- Hf on In's site near the interface of amorphous Al2O3 on bixbyite In2O3(001), 3.7 Å into the bixbyite In2O3 from interface 1: TASK (remark: one site in one model; shallow levels aren't counted) stable charge across the gap of bixbyite In2O3 1 e